Computed values

aqueous oxidation of the Si-H bond of SiH-H on an edge of a ten-atom cage cut from silicon and capped with H, as on a (100) face (a cluster model of silicon) by HO2⁻, with 3 extra water molecules treated explicitly, 1 mol L⁻¹ etchant, oxidation via a multistep mechanism; ωB97M-V/SMD//B3LYP-D4 (remark: this method missed its lab check); Gibbs free energy of association of the separated reactants into the reactant complex at 25 °C: 26.9 kJ mol⁻¹; activation free energy from the separated reactants to the first transition state (Si–O bond formation) at 25 °C: 35.2 kJ mol⁻¹; free energy of the adduct intermediate relative to the isolated reactants at 25 °C: 11.8 kJ mol⁻¹; ΔG(separated reactants → product complex) at 25 °C: -412.8 kJ mol⁻¹
wet-chemical Si-H bond oxidation by aqueous H2O2 in a SiH(GeH3)2-H cluster representing SiGe, with 3 extra water molecules treated explicitly, 1 mol L⁻¹ etchant, oxidation via a multistep mechanism; PBE0-D3(BJ)/SMD//B3LYP-D4 (remark: this method missed its lab check); Gibbs free energy of association of the separated reactants into the reactant complex at 25 °C: 26.7 kJ mol⁻¹; free energy of the adduct intermediate relative to the isolated reactants at 25 °C: 101.1 kJ mol⁻¹; free energy of the second transition state (formation of the H-O bond with cleavage of the Si-H and O-O bonds) with respect to the isolated reactants at 25 °C: 131.4 kJ mol⁻¹; ΔG(separated reactants → product complex) at 25 °C: -388.8 kJ mol⁻¹
Si-O scission by OH⁻ (aqueous, HSQ cluster model SiH3-OSiH3), 3 additional explicit water molecules, 1 M etchant, associative mechanism; LC-ωPBE-D3(BJ)/SMD//B3LYP-D4 (remark: this method missed its lab check); Gibbs free energy of association of the separated reactants into the reactant complex at 25 °C: 38.6 kJ mol⁻¹; free energy of the adduct intermediate relative to the isolated reactants at 25 °C: 10.4 kJ mol⁻¹; free energy of the second transition state (Si–O bond breaking) relative to the isolated reactants at 25 °C: 29.2 kJ mol⁻¹; ΔG(separated reactants → product complex) at 25 °C: -2.6 kJ mol⁻¹
aqueous cleavage of the Hf-O bond of Hf(OH)3-OAl(OH)2(H2O) (a cluster model of doped or mixed HfO2) by H3PO4, 3 additional explicit water molecules, 1 M etchant, pathway in which the metal first binds the incoming group; ωB97M-V/C-PCM//B3LYP-D4 (remark: this method missed its lab check; includes the metal's uptake of water; the metal may hold too few waters; forms with a further bridge, which can be much lower, were left out); Gibbs free energy of association of the separated reactants into the reactant complex at 25 °C: -17.7 kJ mol⁻¹; G_rel of the 1st intermediate (intact bond, new metal-bound group other than H2O, T = 25 °C, referenced to separated reactants): -79.1 kJ mol⁻¹; Gibbs free energy of the second transition state (H transfer) relative to the separated reactants at 25 °C: -51.7 kJ mol⁻¹; Gibbs free energy of the second intermediate (bond intact, new non-water ligand on the metal) relative to the separated reactants at 25 °C: -157.5 kJ mol⁻¹; relative Gibbs energy of TS3 (Hf-O scission, 25 °C, separated reactants = 0): -65.5 kJ mol⁻¹; ΔG(separated reactants → product complex) at 25 °C: -65.0 kJ mol⁻¹
aqueous cleavage of the Si-O bond of Si(OH)2-O in the ring Si(OH)2O(Si(OH)2O)3 (a cluster model of SiO2) by HF with H3O⁺, reactants plus 3 explicit H2O, preformed etchant complex conc. 1 M, associative mechanism; PBE0-D3(BJ)/SMD//B3LYP-D4 (remark: this method missed its lab check); Gibbs free energy of association of the separated reactants into the reactant complex at 25 °C: 1.9 kJ mol⁻¹; Gibbs energy of activation for TS1 measured from the separated reactants (Si-F formation and H transfer, 25 °C): 45.6 kJ mol⁻¹; free energy of intermediate 1 (adduct) at 25 °C with respect to the separated reactants: 23.8 kJ mol⁻¹; Gibbs free energy of the second intermediate (adduct) relative to the separated reactants at 25 °C: 29.0 kJ mol⁻¹; free energy of the H-transfer transition state TS3 relative to the isolated reactants at 25 °C: 45.7 kJ mol⁻¹; G_rel of the 3rd intermediate (adduct, T = 25 °C, zero at isolated reactants): 37.6 kJ mol⁻¹
the aqueous oxidation of the Ge-H bond of Ge(SiH3)F2-H (a cluster model of SiGe) by peracetic acid, 3 further explicit waters, etchant at 1 mol/L, multistep oxidation; ωB97M-V/SMD//B3LYP-D4 (remark: this method missed its lab check); Gibbs free energy of association of the separated reactants into the reactant complex at 25 °C: 20.4 kJ mol⁻¹; free energy of the adduct intermediate relative to the isolated reactants at 25 °C: 37.9 kJ mol⁻¹; ΔG(separated reactants → product complex) at 25 °C: -368.1 kJ mol⁻¹
H3O⁺-mediated hydrolytic rupture of the Zr–N bond of the oxidized zirconium nitride surface model Zr(OH)3-NHZr(OH)3 in aqueous acid, 3 additional explicit water molecules, 1 M etchant, hydrolysis; LC-ωPBE-D3(BJ)/SMD//B3LYP-D4 (remark: this method missed its lab check; includes the metal's uptake of water; the metal may hold too few waters; forms with a further bridge, which can be much lower, were left out); Gibbs free energy of association of the separated reactants into the reactant complex at 25 °C: -160.7 kJ mol⁻¹; ΔG(separated reactants → product complex) at 25 °C: -184.7 kJ mol⁻¹
Si–O scission in Si(OH)3-OH by HCl(aq), reactants plus 3 explicit H2O, preformed etchant complex conc. 1 M, associative mechanism; r2SCAN-D4/SMD//B3LYP-D4 (remark: this method missed its lab check); Gibbs free energy of association of the separated reactants into the reactant complex at 25 °C: 9.8 kJ mol⁻¹; Gibbs free energy of the first transition state (Si-Cl bond formation and 2 H transfers) relative to the separated reactants at 25 °C: 57.4 kJ mol⁻¹; free energy of the adduct intermediate relative to the isolated reactants at 25 °C: 57.1 kJ mol⁻¹; free energy of the second transition state (Si–O bond breaking) relative to the isolated reactants at 25 °C: 80.1 kJ mol⁻¹; ΔG(separated reactants → product complex) at 25 °C: 43.5 kJ mol⁻¹
the aqueous cleavage of the Si-Si bond of Si(SiH3)F2-SiH3 (a cluster model of silicon) by water, 3 further explicit waters, in pure water, associative path; ωB97M-V/SMD//B3LYP-D4 (remark: this method missed its lab check); Gibbs free energy of association of the separated reactants into the reactant complex at 25 °C: 17.6 kJ mol⁻¹; Gibbs free energy of the first transition state (Si-O bond formation and 2 H transfers) relative to the separated reactants at 25 °C: 49.9 kJ mol⁻¹; free energy of intermediate 1 (adduct) at 25 °C with respect to the separated reactants: 28.6 kJ mol⁻¹; ΔG(TS2, Si–Si cleavage) vs. separated reactants at 25 °C: 79.3 kJ mol⁻¹; ΔG(IM2) relative to isolated reactants (bond cleaved, new group on central atom, T = 25 °C): 67.8 kJ mol⁻¹; ΔG(separated reactants → product complex) at 25 °C: -103.8 kJ mol⁻¹
the aqueous cleavage of the Ti-N bond of Ti(OH)3-NHTi(OH)3 (a cluster model of the oxidised surface of a nitride of Ti) by oxalic acid, 3 further explicit waters, etchant at 1 mol/L, a path on which the metal first binds the new group; ωB97M-V/SMD//B3LYP-D4 (remark: this method missed its lab check; includes the metal's uptake of water; the metal may hold too few waters; forms with a further bridge, which can be much lower, were left out); Gibbs free energy of association of the separated reactants into the reactant complex at 25 °C: 1.4 kJ mol⁻¹; Gibbs energy of activation for TS1 measured from the separated reactants (Ti-O formation and H transfer, 25 °C): 3.6 kJ mol⁻¹; G_rel of the 1st intermediate (intact bond, new metal-bound group other than H2O, T = 25 °C, referenced to separated reactants): -24.5 kJ mol⁻¹; relative free energy of TS2 at 25 °C (Ti-O bond formation, separated reactants taken as zero): -11.8 kJ mol⁻¹; Gibbs free energy of the second intermediate (bond intact, new non-water ligand on the metal) relative to the separated reactants at 25 °C: -92.3 kJ mol⁻¹; ΔG(separated reactants → product complex) at 25 °C: -131.4 kJ mol⁻¹
cleavage of the Si–O bond by aqueous NH2O⁻ in the SiF3-OSi(OH)3 cluster model of SiO2, 3 additional explicit water molecules, 1 M etchant, associative mechanism; ωB97M-V/SMD//B3LYP-D4 (remark: this method missed its lab check); Gibbs free energy of association of the separated reactants into the reactant complex at 25 °C: -39.7 kJ mol⁻¹; Gibbs energy of activation for TS1 measured from the separated reactants (Si-O formation and H transfer, 25 °C): -30.0 kJ mol⁻¹; free energy of intermediate 1 (adduct) at 25 °C with respect to the separated reactants: -84.0 kJ mol⁻¹; Gibbs free energy of the second intermediate (adduct) relative to the separated reactants at 25 °C: -66.8 kJ mol⁻¹; G_rel of the 3rd intermediate (adduct, T = 25 °C, zero at isolated reactants): -97.4 kJ mol⁻¹; G_rel of TS4 (Si-O scission, H transfer, T = 25 °C, isolated reactants as zero): -44.0 kJ mol⁻¹
aqueous Si-O scission with H3PO4 as the etching species (SiF3-OSi(OH)F2 cluster for SiO2), 3 additional explicit water molecules, 1 M etchant, associative mechanism; ωB97M-V/SMD//B3LYP-D4 (remark: this method missed its lab check); Gibbs free energy of association of the separated reactants into the reactant complex at 25 °C: 2.7 kJ mol⁻¹; free energy of intermediate 1 (adduct) at 25 °C with respect to the separated reactants: -11.9 kJ mol⁻¹; relative free energy of TS2 at 25 °C (Si-O bond formation, separated reactants taken as zero): 12.2 kJ mol⁻¹; Gibbs free energy of the second intermediate (adduct) relative to the separated reactants at 25 °C: 8.9 kJ mol⁻¹; Gibbs free energy of TS3 (Si-O bond cleavage and H transfer) relative to the separated reactants at 25 °C: 35.7 kJ mol⁻¹; ΔG(separated reactants → product complex) at 25 °C: 22.3 kJ mol⁻¹